Simulation summary

crystal  symmetry  case  functional  result
AgBr (silver bromide)  -  nanosheet  PBEsol  average nearest-neighbor distance 2.712 Å; vertical height h between the lowest and highest atoms 3.899 Å; lattice parameter a 4.248 Å; mean Ag-site bond distance (CN = 7) 2.806 Å
cubic BCr₂FeMo₃  Fd3̄m, No. 227  -  PBE  largest local spin magnetic moment μ_spin 0.980 μ_B
ZrCrTl  P63/mmc  -  PBE  lattice parameter a 4.803 Å; lattice parameter c 6.086 Å
Ge2ZnO3  C2/m  -  r2SCAN  mean Ge-site bond distance (CN = 4) 2.002 Å